{"compound": "boron at the Σ5 [001](310) symmetrical tilt grain boundary in fcc rhodium", "system": "segregant areal density 1.09 nm^-2", "method": "DFT-r2SCAN", "remark": "this method missed its lab check", "segregation energy from its most stable site in bulk Rh (negative if bound) (most stable site) [eV]": -1.08}